First-principles data

## LuInO3 (R-3), (0001) surface, 9.8 Å film
HSE06@PBE results
ionization potential: 5.1 eV

## half-Heusler AgMgSb, (110) surface, 9.2 Å thick
DFT (PBEsol) results
mean nearest-neighbor separation: 2.744 angstrom
z$_{max}$ − z$_{min}$ of the slab's atomic positions: 6.995 angstrom
min. internuclear distance: 2.659 angstrom

## ordered Si$_{0.5}$Ge$_{0.5}$ (P3m1), neutral Ge$_{\mathrm{Si}}$ (site 2 of 4), 32-site supercell
HSE06@PBE results
computed widest gap in the density of states around E$_{F}$: 0.784 eV
computed highest occupied to lowest unoccupied eigenvalue gap: 0.784 eV
measured: Si0.5Ge0.5 (alloy, amorphous): optical gap = 1.43 eV (film, hydrogenated a-Si,Ge:H, about 50 at.% Ge, magnetron sputtered, Tauc plot)

## ZrHf$_{2}$Se$_{5}$Te (Cm), sheet, layer count 2
PBE+D3(BJ) results
remark: doubtful
electronic DOS in a window of about ±0.2 eV centered on the Fermi energy: 0.111 states/eV per atom